Q: What does DFT-r2SCAN give for the neutral Ga<sub>In</sub> defect (site 1 of 4) in In<sub>4</sub>GaAs<sub>5</sub> (Cm) (30-atom cell)?
A: The mean outward shift of the defect site's first shell of neighbours is -0.139 Å and the largest shift of a host atom is 0.157 Å.

Task: estimate the DFT-HSE06 result for the neutral v<sub>Sc</sub> defect (6-fold site) in Sc<sub>3</sub>Al<sub>3</sub>N<sub>2</sub>O<sub>6</sub> (C2/m) (28-atom cell).
Answer: mean outward shift of the defect site's first shell of neighbours 0.092 Å and largest shift of a host atom 0.151 Å

Task: estimate the DFT-PBEsol result for a neutral Zn vacancy in Rb2ZnP2Se6 (P-1) (44-atom cell).
Answer: mean outward shift of the defect site's first shell of neighbours -0.042 Å and largest shift of a host atom 1.417 Å

Q: What does DFT-r2SCAN give for the neutral v<sub>Bi</sub> defect in In<sub>2</sub>SbBi (I-42d) (32-atom cell)?
A: The mean outward shift of the defect site's first shell of neighbours is -0.586 Å and the largest shift of a host atom is 0.622 Å.